Simulation summary

Q: What does PBEsol at r2SCAN's lattice give for substitutional nitrogen complexed with substitutional sulfur (N_C–S_C) in cubic diamond (C) (q = +1, C3v)?
A: The mean N–C distance (defect N to 3 C neighbours) is 1.445 Å and the mean S–C distance (defect S to 3 C neighbours) is 1.681 Å.

Q: What does r2SCAN give for an O atom (bonded to 2 In, 1 Ga and 1 Zn; 3.73 Å from the defect) at an O vacancy (charge 0; the missing O was bonded to 1 In, 1 Ga and 1 Zn; nearest metals In at 1.7 Å, Zn at 2.0 Å, Ga at 2.1 Å, Zn at 2.8 Å and Ga at 3.1 Å) in amorphous InGaZnO₄ generated with a cooling rate of 3 K/ps (remark: such values missed their lab check; a learned potential made the glass; it may ionize in a larger cell)?
A: The nuclear quadrupole coupling constant C_Q of ¹⁷O is 2.94 MHz and the quadrupolar asymmetry is 0.40.

Q: What does RPBE//rev-vdW-DF2 give for the reaction Cu(Me-amd)* + H* → Cu* + HMe-amd* on Cu(111) (HMe-amd: N,N'-dimethylacetamidine, Me-amd: N,N'-dimethylacetamidinate) (remark: this method puts whole depositions too far uphill)?
A: The Δ_rE for separately adsorbed species is -0.30 eV.

Q: What does rev-vdW-DF2 give for SiIN(CH₃)₂ adsorbed on the silicon-terminated (021) face of the C49 polymorph of TiSi₂ (a axis shortest, b axis longest) (remark: this method missed its lab check)?
A: The formation energy referenced to gas-phase CH₄, NH₃, SiH₄, HI and H₂ is -0.54 eV.

Task: estimate the r2SCAN ΔSCF on r2SCAN+rVV10 geometries result for a C atom (in C12H14Hf; bonded to H, 2 C and Hf; one of 8 alike) of the adsorbed product of the step O-Hf(MeCp)2(OMe)* + H → O-Hf(MeCp)2* + MeOH (earlier: Hf(MeCp)2Me(OMe) binds at O-H and loses Me as CH4) on α-cristobalite SiO2(101) with 4.9 single silanols per nm² (coverage 0.61 per nm²) (remark: not checked against measurements; the product may have lower forms).
Answer: core-level C 1s binding-energy shift (relative to C bonded to H, 2 C and Hf in gaseous Hf(MeCp)2Me(OMe), 1.42, 1.42 and 2.50 Å from its heavy neighbours) -0.13 eV, initial-state part of the C 1s shift (relative to C bonded to H, 2 C and Hf in gaseous Hf(MeCp)2Me(OMe), 1.42, 1.42 and 2.50 Å from its heavy neighbours) 0.45 eV and final-state (screening) part of the C 1s shift (relative to C bonded to H, 2 C and Hf in gaseous Hf(MeCp)2Me(OMe), 1.42, 1.42 and 2.50 Å from its heavy neighbours) -0.58 eV

Q: What does PBEsol on r2SCAN geometries give for Cu in solid solution in Ta₂C (space group #164) (Δμ_i ≤ 0 and vacancy E_f ≥ 0 as the only bounds on the rich limits, no limits from other compounds) (remark: the same calculation in r2SCAN missed its lab check)?
A: The equilibrium E_a for Ta-vacancy-assisted diffusion from the ground-state site, Ta-rich is 7.86 eV and the activation energy for Ta-vacancy-mediated diffusion at equilibrium under C-rich conditions, referenced to the most stable site is 6.86 eV.

Task: estimate the rev-vdW-DF2 result for the band of the bend of GeH bonded to two Ge (the higher in wavenumber of 2 such; one mode per cell) at the reacting site after the step GeH3* → GeH* + H2(g) (at the two atoms of one dimer (Ge-GeH3 and Ge-H)) on otherwise H-covered Ge(001)-2×1 (2.6 nm² cell) (remark: the product may have lower forms).
Answer: band position (harmonic approximation) 594 cm^-1

Task: estimate the rev-vdW-DF2 result for Mo((CH3)3CN)2(N(CH3)2)2 adsorbed on Mo(110) precovered with 14.3 Zn per nm² (1.75 nm² surface supercell).
Answer: q_Bader(ads) -0.33 e, change in surface work function after adsorption -1.18 eV and ω_max of the adsorbate (harmonic) 3037 cm^-1

Task: estimate the rev-vdW-DF2 result for CHCHCH adsorbed on Al/Ni-terminated NiAl(110).
Answer: shortest interfacial C–Al bond, adsorbate C to surface Al 1.98 Å, shortest interfacial C–Ni bond, adsorbate C to surface Ni 2.07 Å, d(C–H) in the adsorbate 1.10 Å and d_C–C of the adsorbed species 1.43 Å

Q: What does LDA give for wurtzite GaN alloyed with Lu at 16.7% of the cation sites ((0001)-oriented film at 0% biaxial strain, single Ga₄₀Lu₈N₄₈ special quasirandom structure) (remark: not checked against measurements)?
A: The longitudinal acoustic velocity along c (open circuit) is 6.63 km/s.

Q: What does r2SCAN give for an O atom (bonded to 1 In, 2 Ga and 1 Zn at 1.87 to 2.42 Å) in a-In–Ga–Zn–O with cation ratio In:Ga:Zn = 1:3:6 (quenched, defect-free, sample ID 4) (remark: such values missed their lab check; a learned potential made the glass)?
A: The nuclear quadrupole coupling constant C_Q of ¹⁷O is 2.46 MHz and the quadrupolar asymmetry is 0.45.

Task: estimate the r2SCAN on HSE06 geometries result for arsenic incorporated on the silicon sublattice complexed with oxygen in an interstitial position (As_Si–Oᵢ) in 4H-SiC (4H polytype, charge 0, spin 1/2, on the quasi-cubic site of Si, about C1 symmetry, nucleus: Si with 1 O at 1.63 Å and 3 C at 1.85 to 1.87 Å, with the most spin) (remark: this charge is never the stable one; probably depends on the cell's size; the isotropic part lacks core polarization).
Answer: isotropic ²⁹Si hyperfine parameter A_iso -113 MHz and ²⁹Si anisotropic hyperfine parameter b (with A∥ = a + 2b) -20.2 MHz

Task: estimate the PBEsol on r2SCAN+rVV10 geometries result for perovskite SrTiO₃ with 1 Ti replaced by Mg and 2 Sr by La in a supercell of 4 formula units (most stable configuration found, fully relaxed, P1 symmetry, pseudocubic a ≤ b ≤ c) (remark: not checked against measurements).
Answer: mean O Born charge Z* parallel to a -2.85 e, mean oxygen dynamical effective charge along the b axis -2.80 e and site-averaged BEC of O along c -2.91 e

Q: What does r2SCAN-D4//ωB97X-D3(BJ) give for the gas-phase dissociative ionization e⁻ + GaMe2(NCO) → GaMe(NCO) + CH3⁺ + 2 e⁻ (remark: not checked against measurements)?
A: The 0 K thermochemical threshold energy is 13.10 eV.

Task: estimate the scalar-relativistic LDA result for an isolated Mg⁰–Ca⁰ atom pair (lowest electronic state found, classical scattering, repulsive part of the potential, vs. center-of-mass energy) (remark: not checked against measurements).
Answer: σ_m at 100 eV 3.19 Å², σ_m at 300 eV 1.61 Å², σ_m at 1000 eV 0.718 Å² and σ_m at 3000 eV 0.304 Å²

Task: estimate the ωB97M-V//ωB97X-D3(BJ) result for the dissociation of gaseous ZrF₄(C₂H₄) into ZrF₄ and C₂H₄ (remark: not checked against measurements).
Answer: ΔE_diss(0 K) 0.33 eV

Q: What does harmonic transition-state theory on rev-vdW-DF2 give for the reaction AlH(CH3)2I* + TiI3* → Ti(CH3)I3* + AlH(CH3)I* on Al-terminated Al3Ti(110) (remark: this method missed its lab check on barriers; a bond is so stretched that an adsorbate may be little more than its pieces)?
A: The log10 of the forward rate coefficient in s⁻¹ per surface site at 200 °C, for unit coverages of the reactants is 5.0, the log10 of the forward rate coefficient in s⁻¹ per surface site at 300 °C, for unit coverages of the reactants is 6.1 and the log10 of the forward rate coefficient in s⁻¹ per surface site at 400 °C, for unit coverages of the reactants is 6.9.

Task: estimate the r2SCAN result for a Ga atom (bonded to 4 O; to 5 O without the defect; 2.69 Å from the defect) at an O vacancy (charge +2; the missing O was bonded to 3 Ga; nearest metals Ga at 2.5 Å, Ga at 2.7 Å, Ga at 3.3 Å, Zn at 3.3 Å and Zn at 3.4 Å) in amorphous In-Ga-Zn oxide (In:Ga:Zn = 1:2:1) (remark: not checked against measurements; a learned potential made the glass; includes a lasting rearrangement of the glass; without the cell's charged background, about 0.2 eV higher per unit of positive charge; with the core hole its sign may differ).
Answer: Ga 1s BE shift (initial state only) vs. mean Ga BE of the defect-free film -0.30 eV and change in the atom's initial-state Ga 1s binding energy on introducing the defect -0.01 eV

Task: estimate the PBE0-D3(BJ) result for the gas-phase reaction SiH3I → SiH2 + HI.
Answer: modulus of the imaginary harmonic frequency of the transition structure 594 cm^-1, length of the breaking Si-H bond in the transition state 2.433 Å, length of the breaking Si-I bond in the transition state 2.963 Å and transition-state I–H distance for the bond being formed 1.634 Å

Task: estimate the r2SCAN result for LiTaO₃ (space group #161) (LiNbO₃ prototype, fully relaxed shear in the (0001)[1̄100] slip system).
Answer: minimum phonon frequency over q-points commensurate with a small supercell at a shear strain of 10.5% (excluding acoustic modes at Γ, imaginary given as negative) 3.13 THz and minimum phonon frequency over q-points commensurate with a small supercell at a shear strain of 14% (excluding acoustic modes at Γ, imaginary given as negative) 2.82 THz

Q: What does ωB97M-V//ωB97X-D3(BJ) give for the gas-phase dissociative electron attachment e⁻ + Zr(MeCp)2Me(OMe) → Zr(MeCp)Me(OMe)⁻ + MeCp (remark: not checked against measurements)?
A: The 0 K thermochemical threshold energy is 3.79 eV.

Q: What does B2GP-PLYP-D3(BJ)//ωB97X-D3(BJ) give for the HONO + O channel of gas-phase HNO₃ dissociation (parent molecule: nitric acid) (remark: not checked against measurements)?
A: The ΔE_diss(0 K) is 3.11 eV.

Task: estimate the r2SCAN + harmonic transition-state theory result for a regular Zn-O bond near the interface of amorphous HfO2 on amorphous InGaZn4O7 (0.2 Å into the amorphous HfO2 from interface 1, total charge 0, reaction: among the atoms of Zn-O + HF, a step that breaks Zn-O, Zn-O, Hf-O, Hf-F, Hf-O, Hf-O, Hf-F, Hf-O and O-H and forms Ga-O, Hf-O, Hf-O, Hf-O, Hf-F, Hf-F and O-H) (remark: one path at one site in one model; a more direct path may be much lower; only H's modes are counted, with one too many at the saddle; no tunnelling; not checked against measurements).
Answer: k_f,H/k_f,D at 125 °C 1.0, k_f,H/k_f,D at 400 °C 1.0, kinetic isotope effect on the reverse rate constant, k_H/k_D, at 125 °C 1.0 and kinetic isotope effect on the reverse rate constant, k_H/k_D, at 400 °C 1.0

Task: estimate the LDA result for ZrO₂:Sr (Pca2₁, 6.25% cation-site substitution, 3.12% of O sites vacant for charge balance) (biaxially strained (-2%) (001) film, one Zr₃₀Sr₂O₆₂ special quasi-random supercell, monodomain state, direction 1 the long axis and direction 3 the polar axis, with P measured from fluorite) (remark: not checked against measurements; functionals disagree widely).
Answer: d33,eff of a clamped film along the film normal -3.89 pm/V